Computed values

bare Si(100)-p(2x2) slab with buckled dimers compared with an amorphous HfO2 slab terminated by 6.7 OH per nm², initial uptake of PCl3 with no inhibitor, precursor pressure of 10 Pa / transition-state theory on r²SCAN+rVV10 (no better than guessing on published processes) (remark: this method missed its lab check on sticking probabilities; first steps on ideal surfaces, not a film's selectivity; one patch of a glass that a learned potential made; this approach missed its lab check on selectivity; uptake on bare Si may be too high) / log10 uptake rate ratio (bare Si to HfO2) at 400 °C 2.6 / log10 uptake rate ratio (bare Si to HfO2) at 600 °C 4.0